{"formula": "Mg3SiTe", "sg": "R3m, rhombohedral", "case": "temperature: 300", "xc": "PET-MAD, anharmonic (SCPH), static frequency at 300 K, on a structure that the potential relaxed and DFT didn't", "static SCPH frequency of the lowest zone-center optical mode at 300 K using an MLIP [cm⁻¹]": 72}
{"formula": "Ba2AsH", "sg": "R-3m, rhombohedral", "case": "temperature: 300", "xc": "PET-OMat, anharmonic (SCPH), static frequency at 300 K, on a structure that the potential relaxed and DFT didn't", "static SCPH frequency of the lowest zone-center optical mode at 300 K using an MLIP [cm⁻¹]": 63}
{"formula": "K2SnSeO6", "sg": "Fm-3m", "case": "temperature: 300", "xc": "PET-OMat, anharmonic (SCPH), static frequency at 300 K, on a structure that the potential relaxed and DFT didn't", "static SCPH frequency of the lowest zone-center optical mode at 300 K using an MLIP [cm⁻¹]": 78}
{"formula": "CrB-type YSi", "case": "temperature: 300", "xc": "PET-OMAD, anharmonic (SCPH), static frequency at 300 K, on a structure that the potential relaxed and DFT didn't", "static SCPH frequency of the lowest zone-center optical mode at 300 K using an MLIP [cm⁻¹]": 149}
{"formula": "Pb2SnGeTe4", "sg": "R-3m", "case": "temperature: 300", "xc": "PET-OMAD, anharmonic (SCPH), static frequency at 300 K (on a structure that the potential relaxed and DFT didn't)", "static SCPH frequency of the lowest zone-center optical mode at 300 K using an MLIP [cm⁻¹]": 39}
{"formula": "cubic perovskite SrPdH3", "case": "temperature: 300", "xc": "PET-MAD, anharmonic (SCPH), static frequency at 300 K, on a structure that the potential relaxed and DFT didn't", "static SCPH frequency of the lowest zone-center optical mode at 300 K using an MLIP [cm⁻¹]": 122}
{"formula": "NaAg2YCl6", "sg": "R-3, rhombohedral", "case": "temperature: 300", "xc": "PET-OMAD, anharmonic (SCPH), static frequency at 300 K (on a structure that the potential relaxed and DFT didn't)", "static SCPH frequency of the lowest zone-center optical mode at 300 K using an MLIP [cm⁻¹]": 27}
{"formula": "HfZrF8", "sg": "P-42m, tetragonal", "case": "temperature: 300", "xc": "PET-MAD, anharmonic (SCPH), static frequency at 300 K, on a structure that the potential relaxed and DFT didn't", "static SCPH frequency of the lowest zone-center optical mode at 300 K using an MLIP [cm⁻¹]": -18}
{"formula": "Rb3AuGe4", "sg": "Pmmn", "case": "temperature: 300", "xc": "PET-OMat, anharmonic (SCPH), static frequency at 300 K, on a structure that the potential relaxed and DFT didn't", "static SCPH frequency of the lowest zone-center optical mode at 300 K using an MLIP [cm⁻¹]": 19}
{"formula": "Ba2BiScO5", "sg": "I4mm, tetragonal", "case": "temperature: 300", "xc": "PET-MAD, anharmonic (SCPH), static frequency at 300 K, on a structure that the potential relaxed and DFT didn't", "static SCPH frequency of the lowest zone-center optical mode at 300 K using an MLIP [cm⁻¹]": 55}
{"formula": "tetragonal ZrOS", "case": "temperature: 300", "xc": "PET-OMat, anharmonic (SCPH), static frequency at 300 K, on a structure that the potential relaxed and DFT didn't", "static SCPH frequency of the lowest zone-center optical mode at 300 K using an MLIP [cm⁻¹]": 150}
{"formula": "Ca4Cu3In2P5", "sg": "P-6m2, hexagonal", "case": "temperature: 300", "xc": "PET-MAD, anharmonic (SCPH), static frequency at 300 K, on a structure that the potential relaxed and DFT didn't", "static SCPH frequency of the lowest zone-center optical mode at 300 K using an MLIP [cm⁻¹]": 41}
{"formula": "La2Cu3InP4", "sg": "Pm, monoclinic", "case": "temperature: 300", "xc": "PET-MAD, anharmonic (SCPH), static frequency at 300 K, on a structure that the potential relaxed and DFT didn't", "static SCPH frequency of the lowest zone-center optical mode at 300 K using an MLIP [cm⁻¹]": 41}
{"formula": "Ca2SF2", "sg": "P-3m1, trigonal", "case": "temperature: 300", "xc": "PET-MAD, anharmonic (SCPH), static frequency at 300 K, on a structure that the potential relaxed and DFT didn't", "static SCPH frequency of the lowest zone-center optical mode at 300 K using an MLIP [cm⁻¹]": 150}
{"formula": "RbCdScTe3", "sg": "Cmcm", "case": "temperature: 300", "xc": "PET-OMAD, anharmonic (SCPH), static frequency at 300 K, on a structure that the potential relaxed and DFT didn't", "static SCPH frequency of the lowest zone-center optical mode at 300 K using an MLIP [cm⁻¹]": 34}
{"formula": "galena (PbS)", "sg": "Fm-3m, cubic", "case": "temperature: 300", "xc": "PET-MAD, anharmonic (SCPH), static frequency at 300 K, on a structure that the potential relaxed and DFT didn't", "static SCPH frequency of the lowest zone-center optical mode at 300 K using an MLIP [cm⁻¹]": 82}